Simulation summary

With HSE, we obtain for a V_O defect in the vicinity of the interface between HfO2 and the Ga-terminated (001) surface of GaAs (2.3 Å into the amorphous HfO2 from interface 2, the lower cation-terminated (001) face of GaAs against HfO2, at a site bonded to 3 Hf) (remark: one site in one model; one charge is only metastable; the defect moves or rebonds away from this site; a charge may be bound only by the small cell; this method missed its lab check) a (+1/0) charge transition level above the VBM of GaAs of 2.25 eV, a CTL (+1/0) depth below the GaAs CBM of -1.00 eV, a defect level (+1/0) above EV of a-HfO2 of 4.43 eV and a (+1/0) charge transition level below the CBM of amorphous HfO2 of 1.12 eV.
With TASK, we obtain for a V_O defect in the vicinity of the interface between Al2O3 and the Ga-terminated (001) surface of GaAs (5.9 Å into the amorphous Al2O3 from interface 2, the lower cation-terminated (001) face of GaAs against Al2O3, at a site bonded to 3 Al) (remark: one site in one model; a metastable level in HSE06; the same calculation in HSE06 missed its lab check) a (+1/0) charge transition level above the VBM of GaAs of 0.57 eV.